First-principles data

We ran EAM (force field) on orthorhombic TaW2Mo [Immm, #71] (at 4 GPa) and found that its softest optical mode frequency at q = 0 (negative if unstable) is 120.2 1/cm.

When 2H-YCuO2 is calculated with PBEsol, the softest optical mode frequency at q = 0 (negative if unstable) is 37.48 1/cm, the direction-averaged optical dielectric constant is 5.066, the long-wavelength index of refraction (isotropic average) is 2.251 and the optical birefringence (extraordinary minus ordinary) is -0.133.

When tetragonal PtZn2Ga [P4/mmm, #123] is calculated with HSE06, the softest optical mode frequency at q = 0 (negative if unstable) is 89.41 1/cm.

We ran PBEsol on ReNi5 [Cmmm] and found that its softest optical mode frequency at q = 0 (negative if unstable) is 158.0 1/cm.

We ran PET-MAD-S 1.6 (machine-learned potential) on tetragonal BaHgAsH [P4/nmm, #129] and found that its softest optical mode frequency at q = 0 (negative if unstable) is 39.76 1/cm.

We ran PET-OMat-S (machine-learned potential) on tetragonal Cu2ZnPbSe4 [I-4, #82] (at 2 GPa) and found that its softest optical mode frequency at q = 0 (negative if unstable) is 55.56 1/cm.

When monoclinic Cu2In2SeSTe2 [C2, #5] is calculated with MACE-MPA-0+D3(BJ) (machine-learned potential), the softest optical mode frequency at q = 0 (negative if unstable) is 48.92 1/cm.

When H2InBr5 [P1] (on the lattice of H2GaBr5) is calculated with rVV10, the softest optical mode frequency at q = 0 (negative if unstable) is 41.54 1/cm.

When rhombohedral Lu2Ru3Pt [R-3m, #166] is calculated with r2SCAN, the softest optical mode frequency at q = 0 (negative if unstable) is 81.20 1/cm.

When monoclinic Sc2InAlN4 [Pm, #6] is calculated with SevenNet-l3i5 (machine-learned potential), the softest optical mode frequency at q = 0 (negative if unstable) is 109.8 1/cm.

We ran HSE06 on cubic Ba3MgO [Pm-3m, #221] (-2% (001) biaxial strain) and found that its softest optical mode frequency at q = 0 (negative if unstable) is -96.33 1/cm.

When tetragonal FeMnNi [I4mm, #107] is calculated with MACE-MPA-0 (machine-learned potential), the softest optical mode frequency at q = 0 (negative if unstable) is 121.7 1/cm.

We ran rVV10 on monoclinic AuPS2 [Cm, #8] (+2.4% uniaxial strain parallel to [001]) and found that its softest optical mode frequency at q = 0 (negative if unstable) is 83.74 1/cm.

We ran rVV10 on SiGe5P6 [Cm] and found that its softest optical mode frequency at q = 0 (negative if unstable) is 74.12 1/cm.

We ran MACE-MPA-0+D3(BJ) (machine-learned potential) on tetragonal GaVO4 [I-4, #82] and found that its softest optical mode frequency at q = 0 (negative if unstable) is 78.24 1/cm.

We ran LDA on trigonal Ag3HF2 [P-3m1, #164] and found that its softest optical mode frequency at q = 0 (negative if unstable) is 40.61 1/cm.